Computed values

* rhombohedral Al4CdP4Se (R3m, #160): optB86b-vdW enthalpy of formation -0.61 eV/atom
* rhombohedral Zn2Cd2CaSe5 (R3m, #160): optB88-vdW (remark: doubtful: it includes the strain energy of another functional's geometry) enthalpy of formation -0.84 eV/atom
* cubic Ge3P4 (Fd-3m, #227): r2SCAN (remark: doubtful) enthalpy of formation 0.27 eV/atom
* trigonal AlAsSiS (P3m1, #156): MACE-MPA-0+D3(BJ) (machine-learned potential) enthalpy of formation -0.50 eV/atom
* monoclinic ordered WTe1.25Se0.75 (Cm, #8): rVV10 enthalpy of formation -0.14 eV/atom
* tetragonal AgPtMg2 (P4/mmm, #123): PBEsol enthalpy of formation -0.53 eV/atom
* orthorhombic SnCaSeTe (Pmm2, #25): HSE06 enthalpy of formation -1.13 eV/atom
* SC16 GaAs: PET-OMAD-S (machine-learned potential) enthalpy of formation -0.19 eV/atom; vs measured: GaAs (F-43m): formation enthalpy = -0.369 eV/atom (298 K)